| Formula | System | Functional | Remark | Molecular adsorption energy (negative if bound) [eV] |
|---|---|---|---|---|
| clean TiN(100) surface | bis(ethylcyclopentadienyl)ruthenium adsorbed on a full inhibitor layer of ethanethiol (bound by EtSH → C2H5S* + ½ H2; 5.0 per nm²), less one molecule per cell,, 1.78 nm² cell | optB88-vdW//r²SCAN+rVV10 | not checked against measurements | -1.17 |